DFT results

low-density a-InGaZnO₄ (ρ = 4.75 g/cm³), Ga atom (bonded to 4 O at 1.82 to 1.89 Å), non-defective cell, melt-quench realization 2 by HSE06 on r²SCAN geometries (remark: such values missed their lab check; a learned potential made the glass) → C_Q(⁷¹Ga) 16.8 MHz